1. an antiparallel bilayer of HfSe2 in AbC AcB stacking, sites lettered from the bottom, anions in capitals, in an applied vertical field D/ε0, positive upward, atoms held fixed, steps are vacuum above minus below, without the applied field's own drop: HSE06 on r²SCAN+rVV10 geometries (remark: not checked against measurements) potential step under an external out-of-plane electric field of -2 V/nm -1983.8 mV, potential step under an external out-of-plane electric field of 0 V/nm 51.4 mV, potential step under an external out-of-plane electric field of 2 V/nm 2087.4 mV
2. 2L In₂S₃ (α-In₂Se₃ type, fourfold sides inward, AcBbA BcCaB), stacking read from the bottom up, capitals denote anions, perpendicular displacement field D/ε0, positive from bottom to top, ions clamped, steps taken as upper minus lower vacuum with the bare field's potential drop subtracted: HSE06 on r²SCAN+rVV10 geometries (remark: not checked against measurements) potential step under an external out-of-plane electric field of -2 V/nm -3020.4 mV, potential step under an external out-of-plane electric field of 0 V/nm 22.5 mV, potential step under an external out-of-plane electric field of 2 V/nm 3064.8 mV
3. 4-layer stack of H-MoTe2 in AbA BcB CaC AbA stacking, stacking read from the bottom up, capitals denote anions, perpendicular displacement field D/ε0, positive from bottom to top, ions clamped, steps taken as upper minus lower vacuum with the bare field's potential drop subtracted: LDA (remark: not checked against measurements) potential step under an external out-of-plane electric field of -2 V/nm -5276.1 mV, potential step under an external out-of-plane electric field of -1 V/nm -2742.3 mV, potential step under an external out-of-plane electric field of -0.4 V/nm -1222.4 mV, potential step under an external out-of-plane electric field of 0 V/nm -209.0 mV, potential step under an external out-of-plane electric field of 0.4 V/nm 804.3 mV, potential step under an external out-of-plane electric field of 1 V/nm 2324.0 mV
4. WSe₂ monolayer covered by a parallel-oriented MoSe₂ monolayer in AbA BcB registry, sites lettered from the bottom, anions in capitals, strained to a common lattice, in an applied vertical field D/ε0, positive upward, atoms held fixed, steps are vacuum above minus below, without the applied field's own drop: HSE06 on r²SCAN+rVV10 geometries (remark: not checked against measurements) potential step under an external out-of-plane electric field of -2 V/nm -2277.9 mV, potential step under an external out-of-plane electric field of 0 V/nm -73.3 mV, potential step under an external out-of-plane electric field of 2 V/nm 2130.9 mV
5. AbA-BcB-AbA-stacked 3-layer MoSe₂, stacking read from the bottom up, capitals denote anions, perpendicular displacement field D/ε0, positive from bottom to top, ions clamped, steps taken as upper minus lower vacuum with the bare field's potential drop subtracted: r²SCAN+rVV10 (remark: not checked against measurements) potential step under an external out-of-plane electric field of -2 V/nm -3347.0 mV, potential step under an external out-of-plane electric field of -1 V/nm -1673.5 mV, potential step under an external out-of-plane electric field of -0.4 V/nm -669.4 mV, potential step under an external out-of-plane electric field of 0 V/nm 0.0 mV, potential step under an external out-of-plane electric field of 0.4 V/nm 669.4 mV, potential step under an external out-of-plane electric field of 1 V/nm 1673.5 mV
6. a 4-layer stack of WS2 in AbA BcB CaC AbA stacking, sites lettered from the bottom, anions in capitals, in an applied vertical field D/ε0, positive upward, atoms held fixed, steps are vacuum above minus below, without the applied field's own drop: HSE06 on r²SCAN+rVV10 geometries (remark: not checked against measurements) potential step under an external out-of-plane electric field of -2 V/nm -4181.2 mV, potential step under an external out-of-plane electric field of 0 V/nm -145.4 mV, potential step under an external out-of-plane electric field of 2 V/nm 3889.8 mV
7. an antiparallel bilayer of SnSe2 in AbC AcB stacking, sites lettered from the bottom, anions in capitals, in an applied vertical field D/ε0, positive upward, atoms held fixed, steps are vacuum above minus below, without the applied field's own drop: r²SCAN+rVV10 (remark: not checked against measurements) potential step under an external out-of-plane electric field of -2 V/nm -2110.8 mV, potential step under an external out-of-plane electric field of -1 V/nm -1046.8 mV, potential step under an external out-of-plane electric field of -0.4 V/nm -408.7 mV, potential step under an external out-of-plane electric field of 0 V/nm 16.7 mV, potential step under an external out-of-plane electric field of 0.4 V/nm 442.3 mV, potential step under an external out-of-plane electric field of 1 V/nm 1080.3 mV
8. bilayer α-In₂Se₃ with AbBcA BaCcB stacking (tetrahedral sides facing away from each other), stacking read from the bottom up, capitals denote anions, perpendicular displacement field D/ε0, positive from bottom to top, ions clamped, steps taken as upper minus lower vacuum with the bare field's potential drop subtracted: r²SCAN+rVV10 (remark: not checked against measurements) potential step under an external out-of-plane electric field of -2 V/nm -3368.7 mV, potential step under an external out-of-plane electric field of -1 V/nm -1675.3 mV, potential step under an external out-of-plane electric field of -0.4 V/nm -659.6 mV, potential step under an external out-of-plane electric field of 0 V/nm 17.4 mV, potential step under an external out-of-plane electric field of 0.4 V/nm 694.4 mV, potential step under an external out-of-plane electric field of 1 V/nm 1709.9 mV
9. AbA-BcB-AbA-stacked 3-layer WSe₂, stacking read from the bottom up, capitals denote anions, perpendicular displacement field D/ε0, positive from bottom to top, ions clamped, steps taken as upper minus lower vacuum with the bare field's potential drop subtracted: r²SCAN+rVV10 (remark: not checked against measurements) potential step under an external out-of-plane electric field of -2 V/nm -3328.0 mV, potential step under an external out-of-plane electric field of -1 V/nm -1663.5 mV, potential step under an external out-of-plane electric field of -0.4 V/nm -665.4 mV, potential step under an external out-of-plane electric field of 0 V/nm 0.0 mV, potential step under an external out-of-plane electric field of 0.4 V/nm 665.4 mV, potential step under an external out-of-plane electric field of 1 V/nm 1663.5 mV
10. AbA-BaB-stacked antiparallel bilayer with WS₂ on top of MoS₂, sites lettered from the bottom, anions in capitals, strained to a common lattice, in an applied vertical field D/ε0, positive upward, atoms held fixed, steps are vacuum above minus below, without the applied field's own drop: r²SCAN+rVV10 (remark: not checked against measurements) potential step under an external out-of-plane electric field of -2 V/nm -2007.7 mV, potential step under an external out-of-plane electric field of -1 V/nm -988.3 mV, potential step under an external out-of-plane electric field of -0.4 V/nm -376.7 mV, potential step under an external out-of-plane electric field of 0 V/nm 31.1 mV, potential step under an external out-of-plane electric field of 0.4 V/nm 438.8 mV, potential step under an external out-of-plane electric field of 1 V/nm 1050.8 mV
11. a 3-layer stack of MoS2 in AbA CaC AbA stacking, sites lettered from the bottom, anions in capitals, in an applied vertical field D/ε0, positive upward, atoms held fixed, steps are vacuum above minus below, without the applied field's own drop: HSE06 on r²SCAN+rVV10 geometries (remark: not checked against measurements) potential step under an external out-of-plane electric field of -2 V/nm -3041.3 mV, potential step under an external out-of-plane electric field of 0 V/nm 0.0 mV, potential step under an external out-of-plane electric field of 2 V/nm 3041.4 mV
12. bilayer WSSe with the S–S interface (Se–W–S/S–W–Se) and AbA BcB stacking, stacking read from the bottom up, capitals denote anions, perpendicular displacement field D/ε0, positive from bottom to top, ions clamped, steps taken as upper minus lower vacuum with the bare field's potential drop subtracted: rev-vdW-DF2 (remark: not checked against measurements) potential step under an external out-of-plane electric field of -2 V/nm -2249.1 mV, potential step under an external out-of-plane electric field of -1 V/nm -1160.8 mV, potential step under an external out-of-plane electric field of -0.4 V/nm -508.1 mV, potential step under an external out-of-plane electric field of 0 V/nm -72.9 mV, potential step under an external out-of-plane electric field of 0.4 V/nm 362.2 mV, potential step under an external out-of-plane electric field of 1 V/nm 1014.9 mV